{"formula": "melt-quenched amorphous InGaZnO4 (quench rate 270 K/ps)", "case": "Zn atom (neighbours O at 1.89, 1.91, 1.93 and 2.08 Å; nearest metal Ga at 2.78 Å; 4.06 Å from the defect) at an O vacancy (charge +1; the missing O was bonded to 2 In and 1 Ga; nearest metals Ga at 1.8 Å, In at 2.0 Å, In at 2.5 Å, Ga at 3.5 Å and In at 3.5 Å)", "xc": "r2SCAN", "remark": "a learned potential made the glass; this form is never the stable one in HSE06", "s-orbital spin population in the atom's PAW sphere [electrons]": 0.002, "p-projected spin density integrated over the atomic PAW sphere [electrons]": 0.003, "l = 2 spin population in the atom's PAW augmentation sphere [electrons]": 0.002}